| Crystal | Symmetry | Functional | Remark | Result |
|---|---|---|---|---|
| Eu(NO₃)₃ | P2₁/c | r2SCAN+rVV10 | - | hole mass (along b) 2.1 m_e |
| BaSrZn₂O₂Se₂ | P3m1 | r²SCAN | - | field gradient Vzz (Ba) 9.87 ×10²¹ V/m²; field gradient's asymmetry (Ba) 0.00; quadrupole coupling size (Ba) 56.3 MHz; highest NQR line (Ba) 28.2 MHz; field gradient Vzz (Sr) 9.81 ×10²¹ V/m²; field gradient's asymmetry (Sr) 0.00 |
| Ca₂PtCu₃Ga₄ | P4̄m2 | r²SCAN | - | resistivity times mean free path along worst axis 32.5 ×10⁻¹⁶ Ω m² |
| LiSiBO₄ | I4̄ | r2SCAN + spin-orbit coupling | - | valence spin splitting 0.00 meV; conduction spin splitting 0.00 meV |
| Ag₃SiF₇ | Cm | r²SCAN | - | electrons per atom (filled shells, Ag 4d) 9.9; band centre from the valence band top (filled shells, Ag 4d) -1.20 eV; electrons per atom (filled shells, Si 3p) 0.6; band centre from the valence band top (filled shells, Si 3p) -6.67 eV; electrons per atom (filled shells, F 2p) 5.7; band centre from the valence band top (filled shells, F 2p) -4.41 eV |
| Mn₃GeO₄ | Pmn2₁ | HSE06 | - | theoretical band gap 2.59 eV |
| NbPd6Ga | P4/mmm | r²SCAN | - | permittivity at 633 nm (ε1) 8.5; permittivity at 633 nm (ε2) 34 |
| YZn₄Si₂ | Cmmm | r²SCAN | - | reflectance (450 nm) 59 %; reflectance (550 nm) 62 %; reflectance (633 nm) 64 %; reflectance (650 nm) 64 % |
| Pt₅Cu | C2/m | r²SCAN | - | elastic constant (C11) 315 GPa; elastic constant (C12) 211 GPa; elastic constant (C13) 214 GPa; elastic constant (C22) 381 GPa; elastic constant (C23) 177 GPa; elastic constant (C33) 381 GPa |
| BaFeP | P4/nmm | r2SCAN+rVV10 | metallic, and in good metals electrons carry most of the heat | bulk over shear modulus 1.94; longitudinal sound speed 3.34 km/s; transverse sound speed 1.85 km/s; mean sound speed 2.06 km/s; Debye temperature 208 K; minimum lattice thermal conductivity 0.45 W/(m K) |
| CaHf₃TiSe₈ | R3̄m | r2SCAN+rVV10 | - | quadrupole coupling size (Hf) 518 MHz; highest NQR line (Hf) 111 MHz; field gradient Vzz (Ti) 2.64 ×10²¹ V/m²; field gradient's asymmetry (Ti) 0.39; quadrupole coupling size (Ti) 15.8 MHz; highest NQR line (Ti) 3.33 MHz |
| Ca₂CrN₃ | C2/c | r²SCAN | - | bulk modulus 99 GPa |